{"formula": "Pt2NiSn", "sg": "P4/mmm", "xc": "r²SCAN", "unscreened free-carrier plasma energy ħω_p [eV]": 2.05, "lowest principal unscreened plasma frequency [eV]": 1.82, "first (lowest) plasmon energy [eV]": 14.45, "plasmonic quality factor −ε1/ε2 at 633 nm": 0.10, "solar absorptance at zero transmittance [%]": 38, "luminous transmittance T_lum for a 10 nm thin film [%]": 14}
{"formula": "Zr2TiAl", "sg": "Fm-3m", "xc": "r²SCAN", "unscreened free-carrier plasma energy ħω_p [eV]": 3.35, "first (lowest) plasmon energy [eV]": 8.01, "solar absorptance at zero transmittance [%]": 47, "luminous transmittance T_lum for a 10 nm thin film [%]": 21, "mean imaginary part of the interband dielectric function from 800 to 2500 nm": 26}